MgWPt2 (space group P4/mmm), neutral Pt vacancy, 32-atom cell
functional: HISS
D(E) averaged from about 0.4 eV below to about 0.4 eV above E_F: 0.351 states/eV per atom

Y2Ir3Ga (space group #166), Ge_Ga, 1 in 4
functional: DFT-r2SCAN
D(E) averaged from about 0.4 eV below to about 0.4 eV above E_F: 0.578 states/eV per atom

Mg5NbO6 (space group #12)
functional: optB86b-vdW
D(E) averaged from about 0.4 eV below to about 0.4 eV above E_F: 0.570 states/eV per atom

D024 TiPt3
functional: vdW-DF3-opt1
D(E) averaged from about 0.4 eV below to about 0.4 eV above E_F: 0.563 states/eV per atom